Simulation summary

At the DFT-HSE06 level, the (010) surface plane of monoclinic CaLaAgTe3 (P21/m, #11) (10.8 Å thick film) shows an electron affinity χ of 3.79 eV.
According to r2SCAN+rVV10+SOC, the (010) surface plane of orthorhombic ScIn2N3 (Immm, #71) (7.0 Å thick film) has an electron affinity χ of 3.35 eV.
At the DFT-HSE06 level, the (100) surface of CdZn2S3 (Imm2) (7.7 Å film) shows an electron affinity χ of 3.52 eV.
At the r2SCAN+D3(BJ)-ATM level, the (100) surface plane of orthorhombic Cd2ZnSeTe2 (Cmc21, #36) (13.2 Å thick film) shows an electron affinity χ of 3.77 eV.
At the DFT (LDA) level, a free-standing 2D crystal of rhombohedral ordered Hf0.25Zr0.75S2 (R-3m, #166) (1L nanosheet) shows an electron affinity χ of 5.49 eV.
At the DFT-PBEsol level, the (010) surface plane of monoclinic Ga2Al2NP3 (Cm, #8) (7.3 Å thick film) shows an electron affinity χ of 4.05 eV.
At the DFT (LDA) level, the (100) surface plane of tetragonal La2PdO2 (I4/mmm, #139) (7.9 Å thick film) shows an electron affinity χ of 2.64 eV.
According to DFT-HSE06, the (11-20) surface plane of hexagonal ScSH (P-6m2, #187) (5.2 Å thick film) has an electron affinity χ of 3.47 eV.
At the DFT (LDA) level, a sheet of VSe2 (Cmce) (1 layer) shows an electron affinity χ of 5.57 eV.
According to HISS, a free-standing 2D crystal of monoclinic InSb3STe5 (Cm, #8) (2 monolayers) (remark: doubtful) has an electron affinity χ of 4.71 eV.
At the DFT-HSE06 level, the (100) surface plane of orthorhombic InTaO4 (Cmmm, #65) (13.5 Å thick film) shows an electron affinity χ of 5.70 eV.
According to r2SCAN+D3(BJ), the (111) surface plane of vacancy-ordered double perovskite Cs2SnBr6 (Fm-3m, #225) (18.7 Å thick film) has an electron affinity χ of 4.60 eV.
At the DFT-r2SCAN level, a neutral Se vacancy (next to 1 Pt and 2 Te) in a sheet of PtTeSe4 (36-atom cell) shows an electron affinity χ of 4.60 eV.
According to HSE06+D3, a sheet of HgGaTeI (P3m1) (3 layers) (remark: doubtful) has an electron affinity χ of 3.62 eV.
According to optPBE-vdW, the (010) surface of Cd2Hg3STe4 (Cm) (9.0 Å film) has an electron affinity χ of 4.43 eV.
At the DFT (LDA) level, the (100) surface of YWN3 (Ama2) (7.5 Å film) shows an electron affinity χ of 2.56 eV.